At the HSE06 level, Ag on Ga's site in luzonite Ga3AlAs4 [P-43m] (an ordered alloy) shows a distance from the Ag atom to its nearest neighbour, As (charge -1) of 2.52 Å and a displacement of the Ag atom from the lattice site (charge -1) of 0.02 Å.